Computed values

With DD-RSH-CAM, we obtain for W_Nb in B-niobium pentoxide (remark: spin-orbit coupling matters here, and is left out; less sure for a partly filled d or f shell; a lower state may be missing) a (+/0) donor level above the valence band of 4.07 eV, a (+/0) donor level below the conduction band of 0.89 eV, a (0/−) acceptor level above the valence band of 4.56 eV and a (0/−) acceptor level below the conduction band of 0.41 eV.

With DFT-HSE06, we obtain for O_i in m-hafnium oxide (lowest-energy configuration for each charge state) (remark: not checked against measurements) a (0/2−) transition level above the valence band of 2.51 eV, a ∂(ε(0/-2) − E_VBM)/∂P of -3 meV/GPa and a pressure coefficient of the (0/-2) transition level relative to the conduction band, as depth below the CBM of 3 meV/GPa.

Calculations on P on C's site next to a vacancy of C in 4H-SiC in P63mc (in its lowest form at each charge) with DFT-HSE06 (remark: its two charges lie on unlike sites or axes; not checked against measurements) yield a (+/−) transition level above the valence band of 2.29 eV, a ∂(ε(+1/-1) − E_VBM)/∂P of 4 meV/GPa and a pressure coefficient of the (+1/-1) transition level relative to the conduction band, as depth below the CBM of -2 meV/GPa.

With PBEsol on r2SCAN geometries, we obtain for an added Cu atom in a-In2O3 (average of the lowest-energy sites of the cells) (remark: not checked against measurements; a learned potential made the glass; charge or spin leaves the guest in some cells; this method may prefer other sites) a (2+/+) double donor level above the valence band of 0.03 eV.